DFT results

Calculations on the reaction Si-O + H2 → Si-H + H-O of one molecule with one Si-O bond in borosilicate glass with an atomic ratio B:Si = 4:15 (modeled as Si30B8O72) (attack on Si bonded to 4 O, cleaving one typical 1.62 Å bond to O that bridges 2 Si at 136°) with r²SCAN on r²SCAN+rVV10 geometries (remark: the same calculation in r2SCAN+rVV10 missed its lab check on reaction energies; the glass is a bond-switching model) yield a reaction energy (from the free gas and the empty glass, negative if favourable) of 1.40 eV.
With RPBE//r²SCAN+rVV10, we obtain for the etch step *NbF4 + *F → NbF5(g) (the Nb is an adatom, and takes F from the terrace) on Nb(110) bearing 0.8 terrace F per nm² (1.23 nm² supercell) (remark: not checked against measurements; the product is barely a minimum) a reaction energy (to the adsorbed products, before desorption) of 0.90 eV and a desorption energy of the gaseous product of 1.06 eV.
With optB88-vdW//rev-vdW-DF2, we obtain for the reaction SiCl3OCH3* → SiCl2OCH3* + Cl* on Si-terminated ZrSi2(021) (axes c < a < b) (remark: not checked against measurements; an adsorbed state has a lower form, perhaps behind a barrier) a reaction energy (each species adsorbed separately) of -1.79 eV.
Calculations on Cl transfer from adsorbed SiCl3I to the Mo/Si-terminated tetragonal MoSi2(110) surface to give SiCl2I* and Cl* with RPBE//rev-vdW-DF2 (remark: not checked against measurements) yield a reaction energy (each species adsorbed separately) of -0.66 eV.
With r²SCAN+rVV10, we obtain for the etch step (*N)TiF3 + HCl(g) → *NH + TiClF3(g) (HCl breaking the last Ti-N back bond; once the site has reacted with 2 HF; Ti in place of the reacting Si atom; the site also has a dative bond to *NH; the site also has a dative bond to *NH2) on β-Si3N4(0001) with NH2 and NH coverages of 6.0 and 6.0 nm⁻² (cell area 1.50 nm²) (remark: not checked against measurements; the reference surface relaxed to a lower form) a reaction energy (from the separated reactants to the separated products) of -0.23 eV, a reaction energy (from the separated reactants to the adsorbed products, before desorption) of -0.24 eV and a desorption energy of the gaseous product of 0.01 eV.
Calculations on the reaction O-H* + O-ZnEt* → (O)2Zn* + C2H6 (later ligand exchange; following O-H* + ZnEt2 → O-ZnEt* + C2H6; the grafted Zn is bonded to one O and one OH of the surface) on rutile SnO2(110), hydroxylated with 4.7 terminal OH/nm² and 4.7 bridging OH/nm² (1.29 nm² supercell) with RPBE//r²SCAN+rVV10 (remark: not checked against measurements; sensitive to the slab's thickness) yield a reaction energy (to the separated products) of 0.21 eV, a reaction energy (to the adsorbed products, before desorption) of 0.29 eV and a desorption energy of the gaseous product of -0.08 eV.
With rev-vdW-DF2, we obtain for Si3H8* → SiH3SiH2* + SiH3* on Cp-precovered (1.9 nm⁻²) Ni/Si-terminated NiSi(111) (supercell area of 1.54 nm²) (remark: not checked against measurements) a reaction energy (each species adsorbed separately) of -1.52 eV.
Calculations on the reaction Al(C2H5)(Cp)* → Al(C2H5)* + (Cp)* on Al/Cu-terminated θ-CuAl2(101) with rev-vdW-DF2 (remark: this method puts whole depositions too far uphill) yield a reaction energy (each species adsorbed separately) of -0.09 eV.
Calculations on the reaction Al(C2H5)3* + RuCl2(CO)3* → Al(C2H5)3Cl* + RuCl(CO)3* on the Al/Ru-terminated RuAl(110) surface with rev-vdW-DF2 (remark: this method puts whole depositions too far uphill; a bond is so stretched that an adsorbate may be little more than its pieces) yield a reaction energy (each species adsorbed separately) of 0.10 eV.
With r²SCAN+rVV10, we obtain for the reaction As-Se + HF → As-F + H-Se of one molecule with one As-Se bond in amorphous As2Se3 (at one 2.49 Å bond picked for a low transition state, with the attacked As bonded to 3 Se, and the leaving Se to 2 As at an angle of 90° to the bond) (remark: this method missed its lab check on reaction energies; a learned potential made the glass) a reaction energy (from the free gas and the empty glass, negative if favourable) of 0.31 eV.
Calculations on the reaction Hf(cyclo[C(CH2)CHCHCHCH])(MeCp)* → Hf(MeCp)* + cyclo[C(CH2)CHCHCHCH]* on Si-terminated HfSi(210) (axes b < c < a) with RPBE//rev-vdW-DF2 (remark: this method puts whole depositions too far uphill; an adsorbate's ring lies on the surface, and has nearly left its metal) yield a reaction energy (each species adsorbed separately) of 0.09 eV.
With r²SCAN+rVV10//rev-vdW-DF2, we obtain for the reaction CHCHCHCHCHCCHCH* → CHCHCCHCH* + CHCHCH* on Al/Cu-terminated η2-CuAl(001) (axes b < c < a) (remark: not checked against measurements) a reaction energy (each species adsorbed separately) of -0.41 eV.
With RPBE//rev-vdW-DF2, we obtain for the reaction Hf(N(CH3)2)3Cp(NH)* → Hf(N(CH3)2)3(Cp)* + NH* on Hf/N-terminated HfN(100) (remark: this method puts whole depositions too far uphill) a reaction energy (each species adsorbed separately) of 1.81 eV.
With RPBE//rev-vdW-DF2, we obtain for the reaction hfac* + NH3* → Hhfac* + NH2* on Ir(100) (Hhfac: hexafluoroacetylacetone (enol), hfac: hexafluoroacetylacetonate) (remark: not checked against measurements) a reaction energy (each species adsorbed separately) of -0.01 eV.
Calculations on the etch step *Al + *NH2 + HCl(g) → *Al-Cl + NH3(g) (HCl turning NH2 into NH3; once the site has reacted with 1 HCl) on AlN(10-10) with each surface Al terminated by one F and each surface N by one H (cell area 0.93 nm²) with RPBE//r²SCAN+rVV10 (remark: not checked against measurements; includes the relief of any strain from the step before) yield a reaction energy (from the separated reactants to the separated products) of -0.65 eV and a reaction energy (from the separated reactants to the adsorbed products, before desorption) of 0.10 eV.
With rev-vdW-DF2//r²SCAN+rVV10, we obtain for the reaction NH3(g) + C2H5* → NH2* + C2H6(g) (exchange with a surface group; the molecule's H atom bonds to the surface group's C atom, and the rest of the molecule stays on the surface) at a surface Ga atom on otherwise H-covered GaN(0001) (H on three top atoms in four, a neighbouring Ga bears H, 1.05 nm² cell) (remark: not checked against measurements) a reaction energy (from the separated reactants to the adsorbed products, before desorption) of -0.59 eV and a desorption energy of the gaseous product of -0.05 eV.
Calculations on the reaction O-H* + BBr3 → O-BBr2* + HBr (first ligand exchange) on hydroxylated monoclinic HfO2(-111) surface bearing 2.3 terminal OH and 2.3 bridging OH per nm² (cell area 1.31 nm²) with r²SCAN+rVV10 (remark: not checked against measurements) yield a reaction energy (from the separated reactants to the separated products) of -0.99 eV and a reaction energy (from the separated reactants to the separated products, at the best site found) of -2.50 eV.
With r²SCAN+rVV10//rev-vdW-DF2, we obtain for bond scission in SiH2I2* yielding SiHI2* + H* on Si-terminated Mo3Si(110) after adsorption of an additional 8.9 Si atoms nm⁻² (supercell area of 1.35 nm²) (remark: not checked against measurements; an adsorbed state may be short-lived) a reaction energy (each species adsorbed separately) of -0.99 eV.
With rev-vdW-DF2, we obtain for the reaction Rh(EtCp)(cod)* → Rh(cyclo[C(CHCH3)CHCHCHCH])(cod)* + H* on Rh(100) (cod: 1,5-cyclooctadiene) (remark: this method puts whole depositions too far uphill; an adsorbed state has a lower form, perhaps behind a barrier; an adsorbate's ring lies on the surface, and has nearly left its metal) a reaction energy (each species adsorbed separately) of -2.05 eV.
With r²SCAN+rVV10//rev-vdW-DF2, we obtain for the surface step BHOC(CH3)(CHC(CH3)(O))* → BOC(CH3)(CHC(CH3)(O))* + H* on the Pt(111) surface (remark: not checked against measurements) a reaction energy (each species adsorbed separately) of -0.79 eV.
With r²SCAN+rVV10//rev-vdW-DF2, we obtain for the dissociation step *CH2NH → *CH2 + *NH on the (110) facet of CoSi2 terminated by both Co and Si (remark: not checked against measurements) a reaction energy (each species adsorbed separately) of -0.91 eV.
With rev-vdW-DF2, we obtain for the reaction Co(CO)2* → Co(CO)* + CO* on Al/Co-terminated CoAl(110) precovered with 6.6 CO per nm² (0.91 nm² cell) (remark: this method puts whole depositions too far uphill; the program warned about an electronic state; the layer rearranges into a higher form than its reference, and a lower one may exist) a reaction energy (each species adsorbed separately) of 0.21 eV.
Calculations on Ir(CH2CHCH2)* → Ir(CH2CHCH)* + H* on Si-terminated IrSi(011) (b < a < c) with 15.3 Si nm⁻² preadsorbed (supercell area of 1.57 nm²) with rev-vdW-DF2 (remark: this method puts whole depositions too far uphill; the surface itself rearranges; an adsorbed state may be short-lived; the layer is metastable) yield a reaction energy (each species adsorbed separately) of 0.30 eV.
Calculations on the reaction HCOOH* → HCOO* + H* on Mo(110) precovered with 2.7 CH2CHCH2 per nm² (1.12 nm² cell) with optB88-vdW//rev-vdW-DF2 (remark: not checked against measurements) yield a reaction energy (each species adsorbed separately) of -1.23 eV.